compound & symmetry & system & functional & substitutional energy [eV] \\
\hline
Ti4CoCu3 & P4mm & Cd substituting for Cu (next to 2 Co, 6 Cu and 6 Ti), 1 in 12 & DFT (PBEsol) & 0.54 \\